Simulation summary

Within r²SCAN+rVV10, initially bare Ni(111), after adsorbing 19.2 H per nm² (0.62 nm² cell) (remark: from a provisional projection) is found to have an initial-state average ICOHP of the back bonds to Ni left unbroken, for surface Ni that gains 3 added H neighbors of -1.09 eV and a mean ICOHP of remaining nickel–nickel back bonds after the modification at surface Ni attached to 3 added H of -0.86 eV.